Calculated properties

| compound | symmetry | system | method | remark | formation energy [eV] |
|---|---|---|---|---|---|
| AgYMg$_{2}$ | Cmcm | neutral antisite Ag on the Mg sublattice, 32-atom cell, μ$_{i}$ = μ$_{i}$(pure element) | r2SCAN | - | 0.01 |
| Ti$_{5}$Mg | P$\bar{6}$m2 | neutral missing Ti atom (site 3 of 3), Ti-rich case, periodic cell with 24 atoms | PET-OMat-S (machine-learned potential) | - | 1.73 |
| Sn$_{6}$As$_{2}$Se$_{3}$S | P$\bar{1}$ | neutral missing As atom, 36-atom cell, μ$_{i}$ = μ$_{i}$(pure element) | r2SCAN | - | 0.37 |
| AlIn$_{6}$P$_{6}$Sb | R3m | neutral missing In atom (site 3 of 6), 42-atom cell, μ$_{i}$ = μ$_{i}$(pure element) | SevenNet-l3i5 (machine-learned potential) | - | 0.59 |
| SnCdNa$_{2}$O$_{4}$ | P2/m | neutral antisite Sn on the Cd sublattice, 32-atom cell, μ$_{i}$ = μ$_{i}$(pure element) | LDA | doubtful: it includes the strain energy of another functional's geometry | 0.80 |
| GaNi$_{5}$Se$_{2}$ | - | neutral missing Se atom in a sheet, 32-atom cell, μ$_{i}$ = μ$_{i}$(pure element) | PET-OMAD-S (machine-learned potential) | - | 2.40 |
| Hf4C3Sb | P63/mmc | neutral C vacancy (site 1 of 2), 48-atom cell, from the pure elements | HSE06 | doubtful: it includes the strain energy of another functional's geometry | 1.84 |
| ordered InAs$_{0.5}$Sb$_{0.5}$ | Pm | neutral missing In atom (site 6 of 6), 24-atom cell, μ$_{i}$ = μ$_{i}$(pure element) | MACE-MPA-0 (machine-learned potential) | - | 1.89 |
| ordered Cd$_{0.25}$Hg$_{0.75}$Te | P$\bar{4}$m2 | neutral missing Te atom (next to 4 Hg), 32-atom cell, μ$_{i}$ = μ$_{i}$(pure element) | HSE06 | doubtful: it includes the strain energy of another functional's geometry | 2.00 |
| Ta$_{3}$HfSi$_{2}$ | Fmm2 | neutral interstitial C, 36-atom cell, μ$_{i}$ = μ$_{i}$(pure element) | r2SCAN | - | 1.21 |
| BaVO2H | P4/mmm | neutral Ba vacancy, 30-atom cell, from the pure elements | rMS-RPBEl | doubtful: it includes the strain energy of another functional's geometry | 3.86 |
| PtSrBa | P3m1 | neutral missing Sr atom, 27-atom cell, μ$_{i}$ = μ$_{i}$(pure element) | HSE06 | doubtful: it includes the strain energy of another functional's geometry | 2.41 |
| SnPb$_{3}$Se$_{2}$Te$_{2}$ | R3m | neutral antisite Te on the Se sublattice (next to 6 Pb), 32-atom cell, μ$_{i}$ = μ$_{i}$(pure element) | LAK | doubtful: it includes the strain energy of another functional's geometry | 0.75 |
| Fe$_{3}$TiC | Pm$\bar{3}$m | neutral missing C atom, 35-atom cell, μ$_{i}$ = μ$_{i}$(pure element) | MACE-MPA-0 (machine-learned potential) | - | 0.30 |
| Zn$_{3}$MgSe$_{3}$Te | P3m1 | neutral antisite Te on the Se sublattice (next to 1 Mg and 3 Zn), 32-atom cell, μ$_{i}$ = μ$_{i}$(pure element) | PET-MAD-S 1.6 (machine-learned potential) | - | 0.61 |
| Nb5Ru3 | P4/mmm | neutral Ru vacancy (site 1 of 2), 32-atom cell, Ru-rich | SevenNet-0 (machine-learned potential) | - | 1.81 |